Computed values

r²SCAN gives the Hf_Zr-V_O associate in monoclinic O2Zr (P2_1/c, No. 14) (charge 0, on the O site with 4 Zr at 2.15 to 2.27 Å, atom: Zr with 6 O at 2.05 to 2.26 Å, 2.2 Å from the defect) (remark: the vacancy's electrons may be shared out unevenly) a Bader charge of Zr (ground state) of 2.06 e and a change in the Bader charge of Zr (from the perfect crystal) of -0.60 e.